According to r2SCAN+rVV10, Ag₅BaS₄ (No. 2) has a magnetic moment per atom of 0.07 μB/atom.

At the r2SCAN level, GaFe₂CrC (No. 123) shows a magnetic moment per atom of 0.12 μB/atom.

At the r2SCAN level, Al₂Ir₂CrTi₂Mg (No. 115) shows a magnetic moment per atom of 0.12 μB/atom.

According to r2SCAN+U, Ni₅NbP₆O₂₄ (No. 146) has a magnetic moment per atom of 0.00 μB/atom.

At the r2SCAN+rVV10 level, V₂TaSe₆ (No. 12) shows a magnetic moment per atom of 0.33 μB/atom.

According to r2SCAN+U, cobaltic sulfate (No. 167) has a magnetic moment per atom of 0.00 μB/atom.

According to r2SCAN, Na₃Gd₂B₃O₉ (No. 38) has a magnetic moment per atom of 0.00 μB/atom.

According to r2SCAN+rVV10, Rb2Ac2PaS6 (C2/m) has a magnetic moment per atom of 0.09 μB/atom.